According to DD-PBE0 on HSE06 geometries, an oxygen vacancy defect complexed with a carbon atom occupying an oxygen lattice site in ferroelectric orthorhombic hafnium oxide (charge +1, spin 1/2, on the O site with 4 Hf at a mean 2.18 Å and the O site with 4 Hf at a mean 2.18 Å, about C1 symmetry, nucleus: Hf with 6 O at 2.06 to 2.34 Å and 1 C at 2.44 Å, 2.44 Å from the atom with the most spin) (remark: this charge is never the stable one; the electron may be partly the host's own; the isotropic part lacks core polarization) has an isotropic ¹⁷⁷Hf hyperfine coupling a of 32.6 MHz and an axial ¹⁷⁷Hf hyperfine coupling b (A∥ = a + 2b) of 7.43 MHz.
According to HSE06, an iron atom occupying a hafnium lattice site in hafnium silicate (I4_1/amd) (charge -1, spin 5/2, about D2d symmetry, nucleus: Hf with 8 O at 2.06 to 2.28 Å, 3.56 Å from the atom with the most spin, mean of 4 alike) (remark: hardly checked against measurements for such a metal; the isotropic part lacks core polarization) has an isotropic ¹⁷⁷Hf hyperfine coupling a of -0.74 MHz and an axial ¹⁷⁷Hf hyperfine coupling b (A∥ = a + 2b) of 0.09 MHz.
According to HSE06, a tungsten atom occupying a hafnium lattice site complexed with a lanthanum atom occupying a zirconium lattice site in HZO (Pc) (polar orthorhombic phase, Hf and Zr in alternate (001) planes, charge -1, spin 1, about C1 symmetry, nucleus: Hf with 7 O at 2.05 to 2.24 Å, 3.5 Å from the atom with the most spin) (remark: hardly checked against measurements for such a metal; the isotropic part lacks core polarization) has an isotropic ¹⁷⁷Hf hyperfine coupling a of 5.66 MHz and an axial ¹⁷⁷Hf hyperfine coupling b (A∥ = a + 2b) of 0.32 MHz.